| Crystal | Case | Functional | Remark | Core-level Ru 3d5/2 binding energy (from the Fermi level, calibrated to one measured line) [eV] | Core-level Ru 3d5/2 binding-energy shift (relative to the substrate's own line) [eV] | Initial-state part of the Ru 3d5/2 shift (relative to the substrate's own line) [eV] | Final-state (screening) part of the Ru 3d5/2 shift (relative to the substrate's own line) [eV] |
|---|---|---|---|---|---|---|---|
| Ru(0001)-p(2×2)-O (θ = 1/4, hcp sites) | surface Ru atom (bonded to H and 9 Ru; 1.2 Å below the adsorbate-free surface's top heavy atom) beside intact adsorbed SiMe3(NMe2), adsorbed at a surface density of 0.99 × 10¹⁴ per cm² | r2SCAN ΔSCF on r2SCAN+rVV10 geometries | its lab check passed, but had no case like this | 279.55 | -0.44 | -0.40 | -0.04 |